Calculations on interstitial H near the interfaces of Hf$_{0.5}$Zr$_{0.5}$O$_2$ on an interfacial SiO$_2$ layer on Si(001) (0.7 Å into the amorphous SiO2 from interface 2, the first interface of SiO2 with Hf0.5Zr0.5O2, bonded to 1 O at charge +1, bonded to 1 Hf at charge -1, Fermi level at the VBM of Si, against H2 molecules) with HISS (remark: one site in one model; its depth differs with its charge; not checked against measurements) yield a formation energy for a defect charge of -1 of 0.81 eV. With PBEsol on HSE06 geometries, we obtain for the hydrogen-calcium pair (H$_{i}$–Ca$_{Al}$) in AlN (charge +1, spin 1/2, about C1 symmetry, nucleus: Al with 4 N at 1.86 to 1.90 Å, 1.9 Å from the atom with the most spin) (remark: the isotropic part lacks core polarization) a ²⁷Al isotropic hyperfine coupling constant of -19.6 MHz and a ²⁷Al anisotropic hyperfine constant b (A∥ = a + 2b) of 0.47 MHz. With r2SCAN+rVV10, we obtain for a single C adatom on a WS$_2$ monolayer (remark: this method missed its lab check on barriers; assumes that the spin changes freely along the path) a minimum activation energy for surface diffusion by hopping of 0.753 eV. With rev-vdW-DF2, we obtain for an ordered monolayer of the phosphonic acid C12H27O3P (R-PO(OH)2 → RPO3H* + H*, R = dodecyl, H* on a surface anion) on bare tetragonal SrTiO3(001), SrO-ended (4.95 × 10¹⁴ molecules/cm², 3 per cell) (remark: this kind of calculation missed its lab check) a film thickness from the topmost atom of the uncoated substrate to the topmost atom of the monolayer, ignoring hydrogen of 16.6 Å.